adsorbed CCN on Si-terminated Mo3Si(110); optB88-vdW//rev-vdW-DF2 (remark: the same calculation in rev-vdW-DF2 missed its lab check); formation energy (against CH4(g), NH3(g) and H2(g)): 3.88 eV